{"formula": "Rb2CoF4", "sg": "I4/mmm", "xc": "BLYP", "remark": "doubtful: it includes the strain energy of another functional's geometry", "enthalpy of formation [eV per atom]": -2.52}